DFT results

| formula | case | method | remark | result |
|---|---|---|---|---|
| amorphous In-Zn-O with In:Zn = 1:3 | Zn atom (bonded to 4 O at 2.01 to 2.18 Å), defect-free, quenched sample 3 | HSE06 on r²SCAN geometries | such values missed their lab check; a learned potential made the glass | nuclear quadrupole coupling constant C_Q of ⁶⁷Zn 49.2 MHz |
| amorphous In-Ga-Zn oxide (In:Ga:Zn = 1:1:2) | Zn atom (bonded to 6 O at 2.04 to 2.25 Å), defect-free, quenched sample 3 | r2SCAN | such values missed their lab check; a learned potential made the glass | nuclear quadrupole coupling constant C_Q of ⁶⁷Zn 8.6 MHz; quadrupolar asymmetry parameter ηQ 0.65 |
| a-In–Ga–Zn–O with cation ratio In:Ga:Zn = 2:1:1 | Zn atom (bonded to 4 O at 1.94 to 2.17 Å), defect-free, quenched sample 1 | HSE06 on r²SCAN geometries | such values missed their lab check; a learned potential made the glass | nuclear quadrupole coupling constant C_Q of ⁶⁷Zn 23.6 MHz |
| amorphous Ga-Zn-O with Ga:Zn = 5:1 | Zn atom (with a share of the trapped electrons; neighbours O at 2.03, 2.03 and 2.04 Å; nearest metal Ga at 2.40 Å; 2.83 Å from the defect) at interstitial H (charge -1; as a hydroxyl; nearest metals Ga at 2.4 Å, Ga at 2.6 Å, Ga at 2.6 Å, Ga at 2.8 Å and Zn at 2.8 Å) | r2SCAN | such values missed their lab check; a learned potential made the glass; it may ionize in a larger cell; metals trap two of the electrons, and in HSE06 such forms are almost never as stable as charge +1; includes a lasting rearrangement of the glass | nuclear quadrupole coupling constant C_Q of ⁶⁷Zn 17.5 MHz; quadrupolar asymmetry parameter ηQ 0.68 |
| amorphous-phase InGaZnO₄ | Zn atom (bonded to 5 O at 1.90 to 2.18 Å), defect-free, quenched sample 2 | LAK on r²SCAN geometries | such values missed their lab check; a learned potential made the glass | nuclear quadrupole coupling constant C_Q of ⁶⁷Zn -18.0 MHz |
| amorphous In-Zn oxide (In:Zn = 2:1) | Zn atom (bonded to 4 O; 2.98 Å from the defect) at an O vacancy holding two H (charge +2; as one H on metal and a hydroxyl; the missing O was bonded to 4 In; nearest metals In at 2.1 Å, In at 2.2 Å, In at 2.7 Å, In at 3.1 Å and In at 3.5 Å) | r2SCAN | such values missed their lab check; a learned potential made the glass | nuclear quadrupole coupling constant C_Q of ⁶⁷Zn 21.4 MHz; quadrupolar asymmetry parameter ηQ 0.73 |
| a-In–Ga–Zn–O with cation ratio In:Ga:Zn = 1:1:4 | Zn atom (bonded to 3 O and 1 H; to 4 O without the defect; 1.72 Å from the defect) at an O vacancy holding one H (charge -1; as H on metal; the missing O was bonded to 2 Ga and 1 Zn; nearest metals Ga at 1.8 Å, Zn at 1.9 Å, Ga at 2.7 Å, Ga at 3.1 Å and Ga at 3.4 Å) | r2SCAN | such values missed their lab check; a learned potential made the glass; it may ionize in a larger cell; metals trap two of the electrons, and in HSE06 such forms are almost never as stable as charge +1 | nuclear quadrupole coupling constant C_Q of ⁶⁷Zn 19.9 MHz; quadrupolar asymmetry parameter ηQ 0.28 |
| a-In–Ga–Zn–O with cation ratio In:Ga:Zn = 4:2:3 | Zn atom (bonded to 4 O; 3.22 Å from the defect) at an O vacancy holding one H (charge +1; as H on metal; the missing O was bonded to 3 In and 1 Zn; nearest metals In at 2.1 Å, In at 2.3 Å, Zn at 2.3 Å, In at 2.4 Å and Zn at 3.2 Å) | LAK on r²SCAN geometries | such values missed their lab check; a learned potential made the glass | nuclear quadrupole coupling constant C_Q of ⁶⁷Zn 14.6 MHz |
| amorphous In-Zn-O with In:Zn = 1:1 | Zn atom (bonded to 4 O and 1 H; to 4 O without the defect; 1.84 Å from the defect) at interstitial H (charge -1; as H on metal; nearest metals Zn at 1.7 Å, Zn at 1.8 Å, In at 2.2 Å, Zn at 3.3 Å and Zn at 3.3 Å) | LAK on r²SCAN geometries | such values missed their lab check; a learned potential made the glass; usually not the lowest form at this charge; includes a lasting rearrangement of the glass; the sign means little, as η is near 1 | nuclear quadrupole coupling constant C_Q of ⁶⁷Zn 26.8 MHz |
| amorphous Ga-Zn-O with Ga:Zn = 1:1 | Zn atom (bonded to 4 O; 3.25 Å from the defect) at interstitial H (charge +1; as a hydroxyl; nearest metals Zn at 2.3 Å, Zn at 2.4 Å, Zn at 2.5 Å, Zn at 2.8 Å and Zn at 3.2 Å) | r2SCAN | such values missed their lab check; a learned potential made the glass | nuclear quadrupole coupling constant C_Q of ⁶⁷Zn -15.5 MHz; quadrupolar asymmetry parameter ηQ 0.39 |
| a-In–Ga–Zn–O with cation ratio In:Ga:Zn = 2:1:2 | Zn atom (bonded to 3 O; to 4 O without the defect; 1.64 Å from the defect) at an O vacancy (charge 0; the missing O was bonded to 1 In, 1 Ga and 1 Zn; nearest metals Ga at 1.6 Å, Zn at 1.6 Å, In at 2.0 Å, In at 3.5 Å and Ga at 3.6 Å) | HSE06 on r²SCAN geometries | such values missed their lab check; a learned potential made the glass | nuclear quadrupole coupling constant C_Q of ⁶⁷Zn -16.0 MHz |
| a-In–Ga–Zn–O with cation ratio In:Ga:Zn = 3:1:1 | Zn atom (bonded to 4 O; 3.43 Å from the defect) at an O vacancy (charge 0; the missing O was bonded to 1 In and 3 Zn; nearest metals In at 1.2 Å, Zn at 2.0 Å, Zn at 2.4 Å, Zn at 2.8 Å and Zn at 3.3 Å) | HSE06 on r²SCAN geometries | such values missed their lab check; a learned potential made the glass | nuclear quadrupole coupling constant C_Q of ⁶⁷Zn 41.4 MHz |
| a-In–Ga–Zn–O with cation ratio In:Ga:Zn = 1:3:2 | Zn atom (neighbours O at 2.01, 2.02, 2.06 and 2.23 Å; H at 1.78 Å; nearest metal In at 2.97 Å; 1.78 Å from the defect) at interstitial H (charge -1; as H on metal; nearest metals Zn at 1.8 Å, In at 1.9 Å, Ga at 2.7 Å, In at 3.2 Å and Ga at 3.2 Å) | HSE06 on r²SCAN geometries | such values missed their lab check; a learned potential made the glass; usually not the lowest form at this charge | nuclear quadrupole coupling constant C_Q of ⁶⁷Zn 19.8 MHz; quadrupolar asymmetry parameter ηQ 0.51 |
| amorphous Ga-Zn-O with Ga:Zn = 1:5 | Zn atom (bonded to 4 O; 3.90 Å from the defect) at an O vacancy holding one H (charge -1; as H on metal; the missing O was bonded to 4 Zn; nearest metals Zn at 1.7 Å, Zn at 2.1 Å, Zn at 2.2 Å, Zn at 2.7 Å and Ga at 3.1 Å) | r2SCAN | such values missed their lab check; a learned potential made the glass; it may ionize in a larger cell; metals trap two of the electrons, and in HSE06 such forms are almost never as stable as charge +1 | nuclear quadrupole coupling constant C_Q of ⁶⁷Zn -14.9 MHz; quadrupolar asymmetry parameter ηQ 0.68 |
| a-In–Ga–Zn–O with cation ratio In:Ga:Zn = 2:2:1 | Zn atom (neighbours O at 1.94, 2.01, 2.06 and 2.13 Å; H at 1.91 Å; nearest metal Zn at 2.99 Å; 1.91 Å from the defect) at interstitial H (charge -1; as H on metal; nearest metals Zn at 1.9 Å, In at 1.9 Å, In at 2.1 Å, In at 3.2 Å and In at 3.3 Å) | HSE06 on r²SCAN geometries | such values missed their lab check; a learned potential made the glass; usually not the lowest form at this charge; the sign means little, as η is near 1 | nuclear quadrupole coupling constant C_Q of ⁶⁷Zn -18.9 MHz; quadrupolar asymmetry parameter ηQ 0.94 |
| a-In–Ga–Zn–O with cation ratio In:Ga:Zn = 1:3:6 | Zn atom (bonded to 4 O at 1.91 to 2.15 Å), defect-free, quenched sample 2 | LAK on r²SCAN geometries | such values missed their lab check; a learned potential made the glass | nuclear quadrupole coupling constant C_Q of ⁶⁷Zn 49.5 MHz |
| a-In–Ga–Zn–O with cation ratio In:Ga:Zn = 3:1:2 | Zn atom (bonded to 5 O at 1.91 to 2.31 Å), defect-free, quenched sample 1 | r²SCAN with semicore states | such values missed their lab check; a learned potential made the glass; the sign means little, as η is near 1 | nuclear quadrupole coupling constant C_Q of ⁶⁷Zn -15.1 MHz |
| amorphous Ga-Zn-O with Ga:Zn = 1:2 | Zn atom (bonded to 4 O; 2.70 Å from the defect) at interstitial H (charge -1; as a hydroxyl; nearest metals Zn at 2.5 Å, Zn at 2.7 Å, Zn at 2.8 Å, Ga at 2.9 Å and Ga at 3.0 Å) | LAK on r²SCAN geometries | such values missed their lab check; a learned potential made the glass; it may ionize in a larger cell; metals trap two of the electrons, and in HSE06 such forms are almost never as stable as charge +1 | nuclear quadrupole coupling constant C_Q of ⁶⁷Zn 14.0 MHz |
| amorphous In-Zn-O with In:Zn = 1:2 | Zn atom (bonded to 4 O; 3.10 Å from the defect) at interstitial H (charge -1; as H on metal; nearest metals Zn at 1.6 Å, Zn at 1.8 Å, Zn at 2.3 Å, Zn at 3.1 Å and In at 3.3 Å) | LAK on r²SCAN geometries | such values missed their lab check; a learned potential made the glass; usually not the lowest form at this charge; includes a lasting rearrangement of the glass | nuclear quadrupole coupling constant C_Q of ⁶⁷Zn 30.1 MHz |
| a-In–Ga–Zn–O with cation ratio In:Ga:Zn = 1:2:1 | Zn atom (bonded to 4 O at 1.89 to 2.00 Å), defect-free, quenched sample 2 | r²SCAN with semicore states | such values missed their lab check; a learned potential made the glass; the sign means little, as η is near 1 | nuclear quadrupole coupling constant C_Q of ⁶⁷Zn 12.8 MHz |
| a-In–Ga–Zn–O with cation ratio In:Ga:Zn = 2:1:3 | Zn atom (bonded to 4 O at 1.88 to 2.17 Å), defect-free, quenched sample 2 | r²SCAN with semicore states | such values missed their lab check; a learned potential made the glass | nuclear quadrupole coupling constant C_Q of ⁶⁷Zn -33.5 MHz |
| amorphous In-Zn-O with In:Zn = 1:5 | Zn atom (bonded to 4 O; 3.32 Å from the defect) at an O vacancy holding one H (charge +1; as H on metal; the missing O was bonded to 1 In and 4 Zn; nearest metals Zn at 1.8 Å, Zn at 2.2 Å, In at 2.2 Å, Zn at 2.6 Å and Zn at 2.7 Å) | r2SCAN | such values missed their lab check; a learned potential made the glass | nuclear quadrupole coupling constant C_Q of ⁶⁷Zn -10.0 MHz; quadrupolar asymmetry parameter ηQ 0.89 |